* Hf2PtGe2 (C2/m): GGA-PBEsol (remark: without LO-TO splitting) highest phonon wavenumber at q = 0 (without LO–TO splitting) 263 cm^-1
* Sr2HFCl2 (P-4m2): PBE0 calculated largest energy gap near the Fermi level 6.325 eV, calculated electronic gap between occupied and empty levels 6.325 eV
* orthorhombic caesium lead chloride (Pnma), neutral v_Cl (site 2 of 2), cell size N_atoms = 40: HSE calculated largest energy gap near the Fermi level 2.325 eV, calculated electronic gap between occupied and empty levels 0.000 eV
* In5AsSb4 (Cm), neutral v_Sb (site 1 of 2), relative to the pure elements, supercell of 30 atoms: r²SCAN formation energy E_f 2.62 eV
* Cs2HgClBr3(100) (Immm), 5.4 Å thick film: LDA electron affinity 3.92 eV
* PdTa2Te6 (C2/m): rVV10 density of states within about 0.2 eV of the Fermi energy 0.289 states/eV per atom
* Pd4Zn2GaSn (P4/mmm): GGA-PBEsol density of states within about 0.4 eV of the Fermi energy 0.392 states/eV per atom
* Sr2ScBiO6 (R-3): vdW-DF (remark: doubtful) harmonic average of the effective mass of holes over crystal directions 3.709 m_0
* Rh4Zn3Sb (I4/mmm): r²SCAN+D3(BJ) density of states within about 0.2 eV of the Fermi energy 0.194 states/eV per atom
* PtAu5Cu6(001) (Immm), 17.7 Å thick film: HSE03 calculated bandgap 0.00 eV
* tavorite-type LiPVO4F: GGA-PBEsol (remark: doubtful: differences from other cells or methods may come from unequal k-meshes, smearings or other settings) max. atomic spin moment m_s 1.644 μB
* ScBiRu2O6 (R3), neutral v_O (3-fold site), relative to the pure elements, supercell of 30 atoms: LDA (remark: doubtful: it includes the strain energy of another functional's geometry) formation energy E_f 4.19 eV